First-principles data

## TiZrSSe3 in Pm, no. 6
r²SCAN+D3(BJ) results
theoretical energy band gap: 0.2 eV

## PbCdSTe in R3m, no. 160
r2SCAN meta-GGA results
theoretical energy band gap: 0.8 eV

## La2MnRh2 in Immm, no. 71
PBEsol+DMFT results
theoretical energy band gap: 0.0 eV

## ZrS2 in R-3m, no. 166
r²SCAN+rVV10 results
volume: 23 Å³ per atom